CaZr4Zn5 in P4/mmm, (101) surface, 9.9 Å film
functional: r²SCAN+D3(BJ)
E_surf: 2.00 J/m^2

(10-11) Rh4Co surface in R-3m, 9.2 Å slab
functional: MACE-MPA-0 (machine-learned potential)
E_surf: 2.21 J/m^2

ordered Hg0.875Zn0.125Te in Pm, P_Te (site 4 of 8), 1 of 16 replaced
functional: r²SCAN
ΔE_sub: 1.06 eV

1T-TiS2 in P-3m1, La substituting for Ti, 1 in 9
functional: r²SCAN+D3(BJ)
unit-cell edge length a: 3.489 Å
mean distance between the dopant and its 6 nearest neighbours: 2.861 Å
change in average atomic volume: 3.262 %